Computed values

Ti₆CoCuRh₄ intermetallic (#139) / PET-OMat-S (machine-learned potential) / volume per atom 14.6 Å3/atom
TiAs₂O₆Cl₂ (#147) / DFT (LDA) / volume per atom 18.8 Å3/atom
Rb₂LiBi intermetallic (#63) / DFT-PBEsol / volume per atom 40.1 Å3/atom
K2RbSc3S6 (Cm) / PET-MAD-S 1.6+D3(BJ) (machine-learned potential) / volume per atom 23.2 Å3/atom
WNi₃Pd intermetallic (#8) / DFT-r2SCAN / volume per atom 12.3 Å3/atom
silver cadmium selenide (Ag₂CdSe₄) (#88) / DFT-r2SCAN / volume per atom 23.1 Å3/atom
Mo6B3C (Amm2), -1.5% biaxial strain in the (001) plane / OFR2 / volume per atom 11.1 Å3/atom
GaTaO4 (Cmmm) / SevenNet-l3i5 (machine-learned potential) / volume per atom 11.3 Å3/atom